DFT results

Compound; Case; Functional; Remark; Thermodynamic charge-state transition energy (0/-1) from the top of the silicon valence band [eV]; Trap depth below the Si conduction band, 0/-1 transition [eV]; ε(0/-1) − E_VBM, a-SiO₂ [eV]; Separation between the amorphous SiO₂ conduction-band edge and the 0/-1 trap level, EC − Et [eV]; ε(0/-1) − E_VBM, a-HfO₂ [eV]; Separation between the amorphous HfO₂ conduction-band edge and the 0/-1 trap level, EC − Et [eV]
interstitial O near the interfaces of HfO₂ over SiO₂ on Si(001); 0.8 Å into the Si from interface 1, the upper (001) face of Si against SiO2, bonded to 2 Si at charge 0, bonded to 2 Si at charge -2; HSE; "one site in one model; one charge is only metastable; the defect moves or rebonds away from this site; not converged with the cell's size; its depth differs with its charge; this method missed its lab check"; 5.48; -4.35; 9.35; -1.88; 8.68; -3.12